Ti2Mo2CN in Imm2, No. 44 ((100) plane strained biaxially by +1.6%) was studied in PET-OMat-S (machine-learned potential), where its E(ε) − E(0) equals 8.177 meV/atom and its average of the two in-plane principal stresses (tension taken as positive) equals 6.461 GPa.

Within SevenNet-0 (machine-learned potential), Zr2TiGeO8 in Cm, No. 8 ((010) biaxial strain, ε_∥ = -3.6%, ε_⊥ = 0) is found to have an E(ε) − E(0) of 42.02 meV/atom and an average of the two in-plane principal stresses (tension taken as positive) of -14.96 GPa.

Within DFT (r2SCAN), SrHfO3 in P4/mbm, No. 127 (ε_[110] = -0.75%, uniaxial) is found to have an E(ε) − E(0) of 0.764 meV/atom and a σ_uniaxial (tensile > 0) of -2.212 GPa.

Within DFT-PBEsol, ordered Ge0.75Si0.25O2 in C2/m, No. 12 (uniaxial strain ∥ [100]: -2.4%, transverse dimensions constant) is found to have an E(ε) − E(0) of 5.292 meV/atom and a σ_uniaxial (tensile > 0) of -8.038 GPa.

Within PET-OMat-S (machine-learned potential), 10H-SiC in P3m1, No. 156 (ε_[0001] = -2.4%, uniaxial) is found to have an E(ε) − E(0) of 10.21 meV/atom and a σ_uniaxial (tensile > 0) of -13.10 GPa.

TlGaSeTe in Fmmm (+1% uniaxial strain along [100]) was studied in PET-OMat-S (machine-learned potential), where its E(ε) − E(0) equals 0.588 meV/atom and its σ_uniaxial (tensile > 0) equals 0.628 GPa.

Within DFT-PBEsol, Re3N in P-6m2, No. 187 ((11-20) biaxial strain, ε_∥ = +3%, ε_⊥ = 0) is found to have an E(ε) − E(0) of 65.09 meV/atom and an average of the two in-plane principal stresses (tension taken as positive) of 26.82 GPa.

MgSiO3 in R32 (+2.4% uniaxial strain along [1-100], other dimensions held) was studied in rigid-ion Morse (force field), where its E(ε) − E(0) equals 5.087 meV/atom and its σ_uniaxial (tensile > 0) equals 7.153 GPa.

Within PET-OMat-S+D3(BJ) (machine-learned potential), NaNdS2 in R-3m, No. 166 ((0001) plane strained biaxially by -1%) is found to have an E(ε) − E(0) of 1.683 meV/atom and an average of the two in-plane principal stresses (tension taken as positive) of -1.146 GPa.

α-MoSi2 (ε_[001] = +2.4%, uniaxial) was studied in PET-MAD-S 1.6 (machine-learned potential), where its E(ε) − E(0) equals 10.21 meV/atom and its σ_uniaxial (tensile > 0) equals 9.713 GPa.

CsRbTeI6 in F-43m, No. 216 (ε_[001] = +3%, uniaxial) was studied in DFT-PBE, where its E(ε) − E(0) equals 1.005 meV/atom and its σ_uniaxial (tensile > 0) equals 0.229 GPa.

ordered Sn0.5Ge0.5O in P4/nmm, No. 129 (uniaxial strain ∥ [110]: +3%, transverse dimensions constant) was studied in optB88-vdW, where its E(ε) − E(0) equals 7.675 meV/atom and its σ_uniaxial (tensile > 0) equals 4.874 GPa.

rock-salt SnSe ((001) plane strained biaxially by +1.5%) was studied in DFT (LDA), where its E(ε) − E(0) equals 4.558 meV/atom and its average of the two in-plane principal stresses (tension taken as positive) equals 2.304 GPa.

Within DFT-PBEsol, zinc-blende CdSe in F-43m (+1.5% biaxial strain in the (111) plane, other dimensions held) is found to have an E(ε) − E(0) of 3.912 meV/atom and an average of the two in-plane principal stresses (tension taken as positive) of 1.682 GPa.

VTaGe4 in Pmc2_1, No. 26 (ε_[001] = +1%, uniaxial) was studied in SevenNet-0 (machine-learned potential), where its E(ε) − E(0) equals 0.491 meV/atom and its σ_uniaxial (tensile > 0) equals 0.996 GPa.

Mg2InVO6 in Cc, No. 9 ((001) biaxial strain, ε_∥ = +3%, ε_⊥ = 0) was studied in DFT-PBE, where its E(ε) − E(0) equals 15.03 meV/atom and its average of the two in-plane principal stresses (tension taken as positive) equals 6.418 GPa.

CaF2-type NiSi2 (ε_[001] = +3.6%, uniaxial) was studied in PET-OMat-S (machine-learned potential), where its E(ε) − E(0) equals 4.049 meV/atom and its σ_uniaxial (tensile > 0) equals 2.713 GPa.

Sb2Se3 in Pnma, No. 62 ((100) plane strained biaxially by +1.5%) was studied in PET-MAD-S 1.6+D3(BJ) (machine-learned potential), where its E(ε) − E(0) equals 2.148 meV/atom and its average of the two in-plane principal stresses (tension taken as positive) equals 0.810 GPa.

Within non-SCC DFTB (tight binding), Si5C3 in P-43m, No. 215 ((001) plane strained biaxially by -1.5%) is found to have an E(ε) − E(0) of 3.652 meV/atom and an average of the two in-plane principal stresses (tension taken as positive) of -2.589 GPa.

Within DFT (r2SCAN), TiSiO4 in Cmmm, No. 65 ((001) plane strained biaxially by -1%) is found to have an E(ε) − E(0) of 3.119 meV/atom and an average of the two in-plane principal stresses (tension taken as positive) of -5.026 GPa.

CuPt-ordered InGaAs2 in R3m (-0.5% biaxial strain in the (0001) plane) was studied in DFT-PBE, where its E(ε) − E(0) equals 0.489 meV/atom and its average of the two in-plane principal stresses (tension taken as positive) equals -0.590 GPa.

ordered Mg0.5Zn0.5Se in P3m1, No. 156 (ε_[0001] = +2.25%, uniaxial) was studied in DFT-PBE, where its E(ε) − E(0) equals 2.448 meV/atom and its σ_uniaxial (tensile > 0) equals 1.568 GPa.

Within DFT-PBE, Y2Sc2InN5 in I4/mmm, No. 139 ((001) plane strained biaxially by +0.5%) is found to have an E(ε) − E(0) of 0.643 meV/atom and an average of the two in-plane principal stresses (tension taken as positive) of 1.685 GPa.

SnSi2 in I-4m2, No. 119 ((001) plane strained biaxially by -2.25%) was studied in GFN1-xTB (tight binding), where its E(ε) − E(0) equals 7.654 meV/atom and its average of the two in-plane principal stresses (tension taken as positive) equals -2.208 GPa.

ordered Ga0.5Al0.5As in P-4m2, No. 115 ((001) biaxial strain, ε_∥ = -4.5%, ε_⊥ = 0) was studied in DFT-PBEsol, where its E(ε) − E(0) equals 52.34 meV/atom and its average of the two in-plane principal stresses (tension taken as positive) equals -8.911 GPa.

ordered Ga0.5Al0.5Sb in P3m1, No. 156 ((10-10) plane strained biaxially by -1.5%) was studied in PET-OMAD-S (machine-learned potential), where its E(ε) − E(0) equals 4.040 meV/atom and its average of the two in-plane principal stresses (tension taken as positive) equals -1.513 GPa.

Within DFT-PBE, Li2Ag3In3 in Cm (-1.5% biaxial strain in the (001) plane) is found to have an E(ε) − E(0) of 2.935 meV/atom and an average of the two in-plane principal stresses (tension taken as positive) of -1.658 GPa.

Within PET-OMat-S+D3(BJ) (machine-learned potential), a 2D sheet of Bi4Sb2Te9 (biaxial strain ε_∥ = +1%) is found to have an E(ε) − E(0) of 1.283 meV/atom and a mean in-plane 2D stress (positive = tensile) of 0.629 N/m.

Within PET-OMAD-S+D3(BJ) (machine-learned potential), CdPSe3 in R-3, No. 148 ((0001) plane strained biaxially by -1%) is found to have an E(ε) − E(0) of 1.417 meV/atom and an average of the two in-plane principal stresses (tension taken as positive) of -1.027 GPa.

Within PBE+D4, epsilon-InSe in P-6m2, No. 187 ((0001) plane strained biaxially by -3%) is found to have an E(ε) − E(0) of 13.34 meV/atom and an average of the two in-plane principal stresses (tension taken as positive) of -2.559 GPa.

Within PET-OMat-S (machine-learned potential), Fe3PtNi8 in Pmmm, No. 47 ((100) plane strained biaxially by +3%) is found to have an E(ε) − E(0) of 13.79 meV/atom and an average of the two in-plane principal stresses (tension taken as positive) of 5.993 GPa.

SnBi2Te4 in I-4m2, No. 119 (ε_[001] = -0.5%, uniaxial) was studied in rev-vdW-DF2, where its E(ε) − E(0) equals 0.235 meV/atom and its σ_uniaxial (tensile > 0) equals -0.436 GPa.